compound; case; functional; remark; isotropic HFCC of ⁸⁹Y [MHz]; Y-89 axial HFCC b (A∥ = a_iso + 2b) [MHz]
C-type Y₂O₃; nearest-neighbor F_O–Ca_Y pair, charge -1, spin 1/2, on the Y site with 6 O at a mean 2.28 Å, about C1 symmetry, nucleus: Y with 5 O at 2.23 to 2.35 Å and 1 F at 2.34 Å, with the most spin; PBEsol on HSE06 geometries; "hardly checked against measurements for such a metal; the orbital term is left out, and may be large; the isotropic part lacks core polarization"; -36.8; -3.00